DFT results

Formula, Symmetry, Functional, Calculated DD-RSH-CAM Eg(min. direct) − Eg(fundamental) [eV]
Sr2CaTi3O9, P4/mmm, DD-RSH-CAM with spin-orbit coupling, 0.48
palmierite-type barium orthovanadate, -, DD-RSH-CAM with spin-orbit coupling, 0.17
monoclinic indium orthoniobate, -, DD-RSH-CAM with spin-orbit coupling, 0.16
ordered Mg0.8Hg0.2Se, P3m1, DD-RSH-CAM with spin-orbit coupling, 0.00
scheelite hafnium germanate, -, DD-RSH-CAM with spin-orbit coupling, 0.03
Sb2OF8, P2/c, DD-RSH-CAM with spin-orbit coupling, 0.00
ordered Mg0.8Hg0.2S, I-4, DD-RSH-CAM with spin-orbit coupling, 0.00
Tl3Cu3Ta2S8, C2, DD-RSH-CAM with spin-orbit coupling, 0.40